First-principles data

* rhombohedral Al2NP (R-3m): PBE+D3(BJ) density of states N(E) averaged over approximately EF ± 0.4 eV 0.187 states/eV per atom
* orthorhombic MoReS2Te2 (Imm2), neutral Te vacancy (V_Te) (next to 1 Mo and 2 Re), simulation box of 24 atoms: r²SCAN+SOC density of states N(E) averaged over approximately EF ± 0.4 eV 0.372 states/eV per atom
* Ta2WMoN4 (P-6m2): LDA density of states N(E) averaged over approximately EF ± 0.4 eV 0.317 states/eV per atom
* TiMoS4 (P-6m2), neutral S vacancy (next to 3 Mo), 24-atom cell: rev-vdW-DF2 density of states N(E) averaged over approximately EF ± 0.4 eV 0.333 states/eV per atom